zirconium diboride (ZrB2) (P6/mmm, hexagonal), point defect Mg_Zr by PBEsol on r2SCAN geometries (remark: not checked against measurements; may not be converged with the cell's size) -> solution energy of Mg relative to bulk Mg and bulk Zr 2.95 eV
alpha-aluminum oxide (R-3c, rhombohedral), (Hf_Al–Hf_Al) defect complex, charge -1, spin 1/2, about Ci symmetry, nucleus: Al with 6 O at 1.84 to 2.00 Å, 2.91 Å from the atom with the most spin, mean of 2 alike by HSE06 -> ²⁷Al CQ 2.73 MHz, asymmetry parameter η 0.16, atomic spin population (Voronoi partitioning) 0.003 electrons, local s-channel spin population (PAW-sphere projection) 0.001 electrons, integrated d spin density inside the atomic PAW sphere 0.001 electrons
monoclinic zirconium dioxide, point defect Rh_Zr, charge -2, spin 1/2, about C1 symmetry, nucleus: O with 3 Zr at 2.11 to 2.23 Å and 1 Rh at 2.19 Å, 2.19 Å from the atom with the most spin by HSE06 (remark: this charge is never the stable one) -> principal component of A(¹⁷O) with the smallest absolute value -18.6 MHz, intermediate-magnitude principal value of the ¹⁷O hyperfine tensor -18.7 MHz, ¹⁷O principal hyperfine coupling constant (largest in magnitude) -25.6 MHz, core spin-polarisation contribution to A_iso(¹⁷O) 0.96 MHz
bilayer of α-In2Se3-type In2S3 (fourfold side up) on α-In2Se3-type In2S3 (fourfold side down) midway between AbBcA BaCcB and AbBcA CbAaC stacking, compressive normal stress of 2 GPa across the layers, letters run bottom to top, capital letters denote anions by HSE06-D3(BJ) on r2SCAN+rVV10 geometries (remark: not checked against measurements; a layer's own planes slip at some shifts, so it may keep its form only by symmetry; sensitive to the layer spacing, which this method didn't relax) -> energy (enthalpy) relative to AbBcA BaCcB stacking 52.87 meV per unit cell
reaction Ru(chd)(CO)3* → Ru(chd)(CO)2* + CO* on Al-terminated RuAl(100) precovered with 1.9 CH3CH(CH2)CH3 per nm², 1.61 nm² cell, chd: 1,3-cyclohexadiene by harmonic transition-state theory on rev-vdW-DF2 (remark: this method missed its lab check on clean surfaces' barriers; DFT didn't follow the whole path; may be too fast, as any rise to the separated fragments isn't counted) -> log10 of the forward rate constant in s⁻¹ at 200 °C 8.5, log10 of the forward rate constant in s⁻¹ at 300 °C 9.1, log10 of the forward rate constant in s⁻¹ at 400 °C 9.6
N-decorated V_O near the interface between amorphous SiO2 and the (-201) face of β-Ga2O3, depth 1.0 Å in β-Ga2O3 (from interface 1) by HSE06 (remark: one site in one model; the passivant doesn't stay bonded at the defect; this method missed its lab check) -> one third of the trace of the 14N hyperfine tensor A, atom with the most spin, charge state +4 16.2 MHz
oxidative addition reaction Pt(CH2CHCH2)2 + CH3CH2I → Pt(CH2CHCH2)2(C2H5)I in the gas phase by ωB97X-D3(BJ) -> r_C–I (broken bond, product geometry) 3.28 Å, MBO(C···I) for the cleaved bond in the product 0.03, newly formed Pt–C bond distance in the product 2.10 Å, Mayer bond order between the newly bonded Pt and C atoms in the product 0.82, newly formed Pt–I bond distance in the product 2.65 Å, Mayer bond order between the newly bonded Pt and I atoms in the product 0.77
Be substituted at the Ni position in non-crystalline Ni50Ta50, averaged over sites by RPBE on r2SCAN geometries (remark: the same calculation in r2SCAN missed its lab check; a learned potential made the glass; only 2 sites gave a value; sites were chosen for an easy hop of the host's atom) -> Ea(vacancy hop) − Ea(Ni self-hop), from barrier difference minus vacancy binding 0.29 eV
β-Si3N4(0001) with 6.0 NH2 and 6.0 NH per nm², intact adsorbed Ta(NMe2)5, coverage 0.67 per nm² by r2SCAN on r2SCAN+rVV10 geometries -> ΔE_vac (adsorbate-covered minus adsorbate-free surface) 0.14 eV
substitutional P on the Sc sublattice at the Al3Sc(111)/Si-terminated 3C-SiC(111) coincidence interface, areal solute density 1/1.16 nm⁻², commensurate 4:13 surface cells, θ = 13.9°, ε(SiC) = 4.1%, 4.1% by r²SCAN (remark: this method missed its lab check; an idealized interface, with no sites tried inside the SiC; the conductor would break within itself first; includes a transfer of charge that parted faces wouldn't have) -> ΔW_sep per solute atom (Rice-Wang), solute on the SiC fracture surface, negative for embrittlement -0.01 eV, change in interfacial work of separation ΔW_sep per area, solute on the SiC side after fracture 0.00 J m⁻²
amorphous oxide with a metal composition of In:Ga:Zn = 1:1:2, O atom (bonded to 1 In and 2 Zn; 2.64 Å from the defect) at interstitial H (charge -1; as H on metal; nearest metals Ga at 1.7 Å, In at 1.9 Å, Zn at 2.8 Å, Zn at 2.9 Å and Zn at 3.2 Å) by r²SCAN (remark: not checked against measurements; a learned potential made the glass; usually not the lowest form at this charge; without the cell's charged background, about 0.2 eV higher per unit of positive charge; with the core hole its sign may differ) -> initial-state ΔBE(O 1s) vs. the O mean in the defect-free film -1.17 eV, initial-state ΔBE(O 1s) vs. the same atom without the defect -0.51 eV
amorphous oxide with a metal composition of In:Ga:Zn = 3:2:1, O atom (bonded to 3 In and 1 Ga at 1.90 to 2.32 Å), quenched structure 4, no defects by r²SCAN (remark: such values missed their lab check; a learned potential made the glass) -> nuclear quadrupole coupling constant C_Q of ¹⁷O 4.57 MHz, electric field gradient asymmetry parameter 0.51
monoclinic hafnia (P21/c, monoclinic), (N_O–Li_i) defect complex, charge +1, spin 1/2, on the O site with 3 Hf at a mean 2.08 Å, about C1 symmetry, nucleus: Hf with 6 O at 2.03 to 2.25 Å and 1 N at 2.22 Å, 2.22 Å from the atom with the most spin by r2SCAN on HSE06 geometries (remark: this charge is never the stable one; the isotropic part lacks core polarization) -> Hf-177 isotropic HFCC -12.7 MHz, ¹⁷⁷Hf dipolar HFC A_dip (A∥ = A_iso + 2A_dip) 0.72 MHz
gas-phase ion-pair formation e⁻ + TiPh(OMe)3 → TiPh(OMe)2⁺ (rearranged) + OCH3⁻ + e⁻ by PBE0-D3(BJ)//ωB97X-D3(BJ) (remark: not checked against measurements) -> thermochemical threshold at 0 K 9.05 eV
silicon (Si) (Fd-3m, cubic), interstitial platinum atom at the Frank partial dislocation bounding an extrinsic stacking fault, Burgers vector 1/3⟨111⟩, line along ⟨110⟩, fault plane (111), core structure: 5/7 ring, with every atom fourfold, one defect per 15.4 Å of line by r²SCAN (remark: this method missed its lab check) -> defect–dislocation binding energy at EF = EV + 0.16 eV, positive for attraction 1.91 eV, defect–dislocation binding energy at EF = EV + 0.42 eV, positive for attraction 1.91 eV
gallium zinc oxide (amorphous, 5 Ga per 1 Zn), O atom (bonded to 3 Ga; 3.83 Å from the defect) at an O vacancy (charge +2; the missing O was bonded to 3 Ga; nearest metals Ga at 2.0 Å, Ga at 2.1 Å, Ga at 2.7 Å, Ga at 2.7 Å and Zn at 3.2 Å) by r²SCAN (remark: not checked against measurements; a learned potential made the glass; without the cell's charged background, about 0.2 eV higher per unit of positive charge; with the core hole its sign may differ) -> initial-state ΔBE(O 1s) vs. the O mean in the defect-free film 0.08 eV, initial-state ΔBE(O 1s) vs. the same atom without the defect 0.18 eV